Relaxed structures from a DFT study of the reaction Al(CH3)3(g) → Al(CH3)2* + CH3* (dissociative adsorption; Al(CH3)2 goes to the N rest atom and CH3 to the In adatom) at an adatom and the nearest rest atom (bare In and bare N) on clean InN(000-1)-2×2 with In adatoms

They can include metastable forms and reference structures, such as a clean host or a free molecule. Learned potentials proposed many of the starting structures, and made any amorphous part.

A slab (AlC3H27In51N51), relaxed in r2SCAN+rVV10 with the first 45 atoms held:
133
Lattice="12.2549 0 0 -6.1275 10.6131 0 0 0 27.5" pbc="T T F"
H 3.659 0.852 6
H 9.687 2.743 6
H -1.092 3.481 6
H -2.468 4.389 6
H 3.56 6.281 6
H 5.036 7.019 6
H 3.659 7.927 6
H -2.567 9.818 6
H -1.092 10.556 6
N 4.085 0 6.337
N -2.042 3.538 6.337
N 4.085 7.075 6.337
H 10.213 0 6.707
H 1.021 1.769 6.707
H 7.149 1.769 6.707
H 4.085 3.538 6.707
H 1.021 5.307 6.707
H 7.149 5.307 6.707
H -2.043 7.075 6.707
H -5.106 8.844 6.707
H 1.021 8.844 6.707
In 4.085 0 8.457
In 10.213 0 8.457
In 1.021 1.769 8.457
In 7.149 1.769 8.457
In -2.042 3.538 8.457
In 4.085 3.538 8.457
In 1.021 5.307 8.457
In 7.149 5.307 8.457
In -2.043 7.075 8.457
In 4.085 7.075 8.457
In -5.106 8.844 8.457
In 1.021 8.844 8.457
N 2.042 0 9.145
N 8.17 0 9.145
N -1.021 1.769 9.145
N 5.106 1.769 9.145
N 2.042 3.538 9.145
N 8.17 3.538 9.145
N -1.021 5.307 9.145
N 5.106 5.307 9.145
N -4.085 7.075 9.145
N 2.042 7.075 9.145
N -1.021 8.844 9.145
N 5.106 8.844 9.145
In 8.176 0.008 11.3
In 5.101 1.764 11.294
In 11.214 1.771 11.306
In 8.18 3.527 11.314
In 2.051 3.551 11.292
In -1.022 5.3 11.294
In 5.092 5.307 11.314
In -4.081 7.085 11.3
In 2.05 7.064 11.314
In -1.035 8.848 11.314
In 5.105 8.843 11.294
In -4.073 10.597 11.306
N 1.02 1.766 11.922
N 7.147 5.304 11.944
N 1.02 8.842 11.944
N 4.087 0.013 12.038
N 7.131 1.769 12.013
N -2.032 3.546 12.038
N 4.088 3.523 12.029
N 1.007 5.302 12.029
N -2.033 7.06 12.013
N 4.093 7.089 12.022
N 7.134 8.849 12.028
N 4.096 10.603 12.028
In 1.021 1.768 14.043
In 7.148 5.306 14.083
In 1.021 8.844 14.083
In 4.105 0.039 14.204
In 7.108 1.768 14.179
In 4.105 3.497 14.195
In -2.019 3.575 14.204
In 0.976 5.304 14.195
In -2.023 7.04 14.179
In 4.105 7.11 14.187
In 7.104 8.846 14.195
In 4.109 10.575 14.195
N 2.025 0.028 14.799
N -0.988 1.767 14.799
N 2.025 3.508 14.797
N 8.169 3.537 14.765
N 5.107 5.304 14.765
N 2.04 7.074 14.765
N 8.169 7.075 14.763
N -1.021 8.843 14.765
N 2.042 10.612 14.763
N 5.112 1.769 15.098
N -1.024 5.312 15.098
N 5.104 8.84 15.098
In 1.993 0.082 16.917
In -0.926 1.767 16.917
In 1.994 3.454 16.916
In 8.122 3.648 16.907
In 5.226 5.289 16.906
In 8.096 6.979 16.905
In 1.968 7.17 16.906
In -0.902 8.858 16.907
In 1.996 10.501 16.905
In 5.114 1.768 17.385
In -1.026 5.313 17.384
In 5.102 8.836 17.384
N 7.148 5.306 17.678
N 1.021 8.844 17.678
N 10.143 0.131 17.758
N 7.316 1.768 17.777
N 10.143 3.405 17.757
N 4.004 3.663 17.758
N 1.17 5.299 17.758
N 4.001 6.93 17.774
N -2.127 7.22 17.775
N -4.957 8.849 17.759
N -2.123 10.486 17.757
N 1.021 1.768 17.869
In 9.183 1.768 18.939
In 3.067 5.313 18.937
In -3.061 8.836 18.938
Al 1.021 1.768 19.766
H 2.978 0.232 20.173
H 10.972 0.837 20.163
H -1.286 2.695 20.17
H 2.978 3.302 20.17
H 1.369 4.229 20.167
H -4.76 9.92 20.168
C 1.956 0.145 20.562
C -0.853 1.765 20.56
C 1.956 3.39 20.561
H -0.919 1.761 21.649
H 1.987 0.087 21.651
H 1.987 3.447 21.65
